Calculated properties

At the HISS level, interstitial H near the interface of SiO2 on Si0.75Ge0.25(110) strained to Si (0.3 Å into the Si0.75Ge0.25 from interface 1, bonded to 2 Si at charge +1, bonded to 1 Si at charge -1) (remark: one site in one model; shallow levels aren't counted) shows an equilibrium charge state with EF = E_VBM of Si0.75Ge0.25 of 1 e and a most stable defect charge when the Fermi energy is at the bottom of the Si0.75Ge0.25 conduction band of -1 e.